Calculated properties

compound; space group; case; theory; remark; phonon frequency (below which 50% of the heat is carried) [THz]; phonon mean free path (below which 50% of the heat is carried) [nm]
3C-SiC; F-43m, No. 216; Sr_Si, 300 K, defect conc. 1E20/cm3, q = +2, 2 unpaired e⁻, relaxation-time approx., excl. free-carrier scattering; HSE06 (partly with r2SCAN force constants) + T-matrix and Boltzmann transport; "the same calculation in r2SCAN missed its lab check on dopants that give free carriers; the defect's scattering is probably a little low; leaves out scattering by the defect's spin or reorientation; may not be converged in the phonon mesh; from a small supercell, whose images affect the defect strongly"; 4.9; 180